First-principles data

the Rh(100) surface bearing a layer of atomic H (10.4 H atoms per nm²) was studied in RPBE on rescaled rev-vdW-DF2 geometries (remark: the same calculation in rev-vdW-DF2 missed its lab check on pure metals), where its E_ads per H atom (reference ½ H₂ gas, exothermic < 0) equals -0.35 eV.